crystal; space group; case; functional; result; experimental value
B82 Ni2In; -; -; DFT (PBE); "a-axis length 4.320 angstrom; lattice parameter c 5.258 angstrom; crystal density 9.075 g cm⁻³; mean nearest-neighbour (NN) spacing 2.539 angstrom; shortest center-to-vertex distance in the In coordination polyhedron 2.494 angstrom; longest center-to-vertex distance in the In coordination polyhedron 2.819 angstrom"; a = 4.18, c = 5.15 Å (NiAs type, composition may deviate from nominal)
ZrTi3Si3Ge; Pm, No. 6; -1.5% (010) biaxial strain; DFT (PBEsol); "a-axis length 5.002 angstrom; b-axis lattice constant 3.726 angstrom; lattice parameter c 6.540 angstrom; crystal density 5.337 g cm⁻³; mean nearest-neighbour (NN) spacing 2.512 angstrom; shortest center-to-vertex distance in the Si coordination polyhedron 2.404 angstrom"; -
nickel(II) sulfide; Fm-3m, No. 225; uniaxially strained by +4.5% along [111]; DFT (PBE); "a-axis length 4.759 angstrom; crystal density 5.608 g cm⁻³; mean nearest-neighbour (NN) spacing 2.379 angstrom; shortest center-to-vertex distance in the Ni coordination polyhedron 2.379 angstrom; longest center-to-vertex distance in the Ni coordination polyhedron 2.379 angstrom; avg. transverse strain ε_T -1.646 %"; unstrained NiS (millerite, R3m): density 5.5 g/cm³ (specific gravity)
Sc2V2PtCu; P4/mmm; -; DFT (PBEsol); "a-axis length 3.059 angstrom; lattice parameter c 10.23 angstrom; crystal density 7.812 g cm⁻³; mean nearest-neighbour (NN) spacing 2.713 angstrom; shortest center-to-vertex distance in the Cu coordination polyhedron 2.792 angstrom; longest center-to-vertex distance in the Cu coordination polyhedron 3.059 angstrom"; -